crystal, case, functional, remark, mean static electronic polarizability [Å³]
gaseous TeCl, name: tellurium monochloride, ωB97M-V without VV10//ωB97X-D3(BJ), not checked against measurements, 7.99
gaseous Ni(OAc), name: (acetato)nickel, ωB97M-V without VV10//ωB97X-D3(BJ), not checked against measurements, 8.16
gaseous Sn(tBu), name: (tert-butyl)tin, ωB97M-V without VV10//ωB97X-D3(BJ), not checked against measurements, 15.6
gaseous RuF2(NH2), name: amidodifluororuthenium, ωB97M-V without VV10//ωB97X-D3(BJ), not checked against measurements; a ground state's spin is unsure, 6.70
gaseous SiMeBr2, name: dibromo(methyl)silicon, ωB97M-V without VV10//ωB97X-D3(BJ), not checked against measurements, 12.8
gaseous AsO(OH)2, name: dihydroxooxoarsenic, ωB97M-V without VV10//ωB97X-D3(BJ), not checked against measurements, 6.68
gaseous AlCl(SMe), name: chloro(methanethiolato)aluminium, ωB97M-V without VV10//ωB97X-D3(BJ), not checked against measurements, 12.3
gaseous AlMe2(dmp), name: (3-dimethylaminopropyl)dimethylaluminium, ωB97M-V without VV10//ωB97X-D3(BJ), not checked against measurements, 17.8
gaseous RuOF, name: fluorooxoruthenium, ωB97M-V without VV10//ωB97X-D3(BJ), not checked against measurements; a ground state's spin is unsure, 5.83
gaseous Re(OMe), name: methoxorhenium, ωB97M-V without VV10//ωB97X-D3(BJ), not checked against measurements, 11.7
gaseous La(SH)3, name: tris(sulfanyl)lanthanum, ωB97M-V without VV10//ωB97X-D3(BJ), not checked against measurements, 17.8
gaseous Rh(thd), "name: (2,2,6,6-tetramethyl-3,5-heptanedionato)rhodium", ωB97M-V without VV10//ωB97X-D3(BJ), not checked against measurements; a ground state's spin is unsure; spin-contaminated, 26.6
gaseous GeH(NH2), name: amidohydridogermanium, ωB97M-V without VV10//ωB97X-D3(BJ), not checked against measurements, 6.77
gaseous SnHBr2, name: dibromohydridotin, ωB97M-V without VV10//ωB97X-D3(BJ), not checked against measurements, 13.1
gaseous WOF2, name: difluorooxotungsten, ωB97M-V without VV10//ωB97X-D3(BJ), not checked against measurements, 6.58
gaseous Ru(C4H6)(CO)3, name: (butadiene)tricarbonylruthenium, ωB97M-V without VV10//ωB97X-D3(BJ), not checked against measurements, 18.6
gaseous dmamp, name: 1-dimethylamino-2-methyl-2-propoxyl radical, ωB97M-V without VV10//ωB97X-D3(BJ), not checked against measurements, 14.6
gaseous PH2(NEtMe), name: (ethylmethylamino)phosphine, ωB97M-V without VV10//ωB97X-D3(BJ), not checked against measurements, 11.2
gaseous VH4, name: vanadium tetrahydride, ωB97M-V without VV10//ωB97X-D3(BJ), not checked against measurements, 6.74
gaseous S2Cl2, name: disulfur dichloride, ωB97M-V without VV10//ωB97X-D3(BJ), not checked against measurements, 11.2
gaseous IrBr2, name: iridium dibromide, ωB97M-V without VV10//ωB97X-D3(BJ), not checked against measurements, 13.0
gaseous VO(OiPr), name: isopropoxooxovanadium, ωB97M-V without VV10//ωB97X-D3(BJ), not checked against measurements, 11.6
gaseous Ru(NMe2), name: (dimethylamido)ruthenium, ωB97M-V without VV10//ωB97X-D3(BJ), not checked against measurements, 12.9
gaseous TeF5, name: tellurium pentafluoride, ωB97M-V without VV10//ωB97X-D3(BJ), not checked against measurements, 6.26